Compound & Case & Theory & Remark & Reaction energy (each species adsorbed separately) [eV] \\
\hline
reaction Me-amd* → CH3NC(CH3)NCH2* + H* on Sc/Si-terminated ScSi(010) (axes c < a < b) & Me-amd: N,N'-dimethylacetamidinate & r2SCAN+rVV10//rev-vdW-DF2 & not checked against measurements & 0.49 \\
the reaction AlH3I* → AlH3* + I* on Al-terminated D023-ZrAl3(110) & - & RPBE//rev-vdW-DF2 & this method puts whole depositions too far uphill & -0.39 \\